DFT results

At the SevenNet-l3i5 (machine-learned potential) level, Zr3InC [Pm-3m] shows a bulk elastic modulus of 153 GPa.
According to HSE, Hf4Co2Ni2SiGe7 [Cm] has a calculated band-gap energy of 0.00 eV.
At the BLYP level, a (100) film of MgHfBi (about 11 Å thick ({110} on the underlying tetragonal axes), with Hg for the outermost Mg) shows a calculated band-gap energy of 0.00 eV.
At the HSE level, In4Al4P5Sb3 [Pm] shows a calculated maximum gap around the Fermi energy of 0.858 eV and a calculated E_LUMO − E_HOMO of 0.858 eV.
At the vdW-DF2 level, LaRu4B4 [P42/n] shows a DOS within ~0.4 eV of EF of 0.569 states/eV per atom.
According to N12, C incorporated on the Zn sublattice in LN-type zinc metatitanate (1 out of 8) has a total spin magnetic moment of the cell of 2 Bohr magnetons and a maximum local spin moment of 0.380 Bohr magnetons.
At the r2SCAN+rVV10 level, a neutral Co vacancy (site 5 of 5) in TiTaRuCo5 [Pmm2] (32-atom simulation cell, with respect to the elemental phases) (remark: doubtful: it includes the strain energy of another functional's geometry) shows an E_f of 0.10 eV.
According to GAM, Se substituting for Te (site 1 of 2) in Pb5HgTe6 [C2/m] (1 in 24) (remark: doubtful: it includes the strain energy of another functional's geometry) has a substitution energy of -0.37 eV.
At the MACE-MPA-0 (machine-learned potential) level, a neutral Ca vacancy in Ca2Au3Zn6 [P31m] (33-atom cell, from the pure elements) shows an E_f of 2.67 eV.
At the HSE12s level, TaNbSn2S4Se4 [P-1] (remark: doubtful: it includes the strain energy of another functional's geometry) shows an alloy formation enthalpy from the C2/m parent compounds NbSnS2Se2 and TaSnS2Se2 of -1.842 meV atom⁻¹.
At the HSE06+D3(BJ) level, a sheet of SnPtS3Se [Cm] (2 layers) (remark: doubtful) shows an E_vac − E_CBM of 4.69 eV.
According to LAK, Cu substituting for Mg in Mg2Pt3Si [R-3m] (1 in 8) has a DOS within ~0.4 eV of EF of 0.235 states/eV per atom.
According to GFN1-xTB (tight binding), a neutral Se vacancy (site 1 of 4) in TaW2MoSe8 [P-6m2] (36-site supercell) has a DOS within ~0.4 eV of EF of 0.338 states/eV per atom.
At the GGA-PBEsol level, the (101) surface of Ru2ZnAl3 [P4/mmm] (11.7 Å film) shows a γ_surf of 2.50 J/m².
At the GGA-PBEsol level, a neutral In antisite on the Al site (site 1 of 3) in InGaAl3N5 [Imm2] (50-site supercell) shows a calculated maximum gap around the Fermi energy of 1.859 eV and a calculated E_LUMO − E_HOMO of 1.859 eV.
According to DFT-LDA, a MnBiS2Cl(0 1 0) slab [Pnma] (film 3.8 angstroms in thickness) (remark: not the ground state) has a maximum local spin moment of 4.478 Bohr magnetons.
According to GW (G0W0@PBEsol), a full-Heusler Ba2AuSb(1 1 0) slab (film 11.5 angstroms in thickness) has a calculated direct band gap of 1.247 eV.
According to HSE, a neutral O interstitial defect in hexagonal Nb5Ge3 (32-site supercell) has a DOS within ~0.4 eV of EF of 0.460 states/eV per atom.
At the DFT-LDA level, HfZr2TiS8 [P1] shows a calculated maximum gap around the Fermi energy of 0.376 eV and a calculated E_LUMO − E_HOMO of 0.376 eV.
According to GGA-PBEsol, Bi incorporated on the W sublattice in wolframite-type zinc tungstate (1 out of 8) has a total spin magnetic moment of the cell of 0.996 Bohr magnetons and a maximum local spin moment of 0.108 Bohr magnetons.
According to r²SCAN, In3BP4 [Pmm2] has a hole effective mass mh* harmonically averaged over directions of 0.175 m_0, a GH of 39.71 GPa, a Hill Young's modulus EH of 101.9 GPa, a Poisson's ratio νH in the Hill approximation of 0.283, a longitudinal sound velocity vl (polycrystalline) of 5.340 km/s and a shear sound speed (polycrystalline) of 2.937 km/s.
According to GGA-PBEsol, Se incorporated on the P sublattice (next to 2 Al and 2 Ga) in GaAl3P2Sb2 [Cm] (1 out of 12) (remark: doubtful) has a substitution energy of 0.15 eV.
At the r²SCAN level, In substituting for Al in HfRh4Zn2Al [P4/mmm] (1 in 4) shows a substitution energy of 1.39 eV.
According to GGA-PBEsol, a Pt2AgCu4(11-20) slab [R3m] (film 5.4 angstroms in thickness) has a calculated band-gap energy of 0.00 eV.